[ωB97M-V//r²SCAN+rVV10] clean (110)-oriented AlSb surface, reaction In(CH3)3(g) → In(CH3)2* + CH3* (dissociative adsorption; In(CH3)2 goes to the Sb atom and CH3 to the Al atom) at two bonded surface atoms (bare Al and bare Sb), in-plane supercell area 1.61 nm² (remark: not checked against measurements): reaction energy (from the separated reactants to the product) = -2.11 eV
[rev-vdW-DF2//r²SCAN+rVV10] Si0.5Ge0.5(100)-(2×1), with one Cl on each dimer atom, etch step (*Ge)(*Si)(*SiCl)GeCl + H(g) → (*Ge)(*SiCl)GeHCl + *Si• (H• breaking the Ge-Si back bond, from the Ge side), at a site with one Ge that starts bonded to Cl at 2.16, Si at 2.41, Si at 2.47 and Ge at 2.44 Å, whose 2.41 Å bond breaks, 1.22 nm² cell (remark: not checked against measurements; one random arrangement of the alloy; other bonds change too): reaction energy (from the separated reactants to the product) = -1.07 eV
[r²SCAN+rVV10//rev-vdW-DF2] MoO(OH)Cl2* dissociation to MoO2Cl2* and H* on Mo/Si-terminated t-MoSi2(110) (remark: this method puts whole depositions too far uphill): reaction energy (each species adsorbed separately) = 0.01 eV
[PBE0-D3(BJ) on r²SCAN+rVV10 geometries] amorphous-phase GeSe, reaction Ge-Ge + CH3OH → Ge-OCH3 + H-Ge of one molecule with one Ge-Ge bond, at a 2.72 Å bond chosen as representative, where the Ge under attack is bound to 2 Se and 1 Ge and the departing Ge to 2 Se and 2 Ge, the latter's back bonds at 114°, 115° and 127° to the bond (remark: the same calculation in r2SCAN+rVV10 missed its lab check on reaction energies; a learned potential made the glass; includes a lasting rearrangement of the glass): reaction energy (from the free gas and the empty glass, negative if favourable) = 1.25 eV